First-principles data

## C16 FeZr2
r2SCAN meta-GGA results
density: 6.94 g/cm³
energy above competing phases: 112 meV/atom
cohesive energy: 5.34 eV/atom
states at Fermi level: 1.25 per eV per atom

## Y2BC (C2/m)
vdW-DF3-opt2 results
density: 4.52 g/cm³
energy above competing phases: 5 meV/atom
states at Fermi level: 0.45 per eV per atom

## ordered CuAlTe1.5Se0.5 (C2)
HSE06 with spin-orbit coupling where it matters, at 300 K results
density-of-states mass of the holes in HSE06: 0.53 mₑ

## Rh2HoGe2 (I4/mmm)
r2SCAN meta-GGA results
density: 9.95 g/cm³
energy above competing phases: -19 meV/atom
states at Fermi level: 0.47 per eV per atom

## Zn4Ag7Mg(-121) slab (P-1)
RPBE results
remark: on (−121), next to Ag and Mg
barrier to splitting adsorbed O2 in RPBE: 0.33 eV
transition-state energy for splitting O2 in RPBE: -0.869 eV

## InRh2La2(101) slab (C2/c)
r2SCAN meta-GGA results
surface energy: 0.90 J/m²

## AlCu5Pd4 (P-1)
r2SCAN meta-GGA results
bulk modulus: 171 GPa

## GaBiO3 (Pcca)
a learned potential, harmonic, on a structure that the potential relaxed and DFT didn't results
lowest optical phonon at Γ (negative if imaginary) by a learned potential: 24 cm⁻¹
highest phonon at Γ without the LO shift by a learned potential: 765 cm⁻¹
lowest phonon among the waves that double the cell (negative if imaginary) by a learned potential: 14 cm⁻¹
most imaginary phonon (negative, or 0 if there is none) by a learned potential: 0 cm⁻¹
top of the phonon spectrum by a learned potential: 765 cm⁻¹
mean phonon frequency by a learned potential: 326 cm⁻¹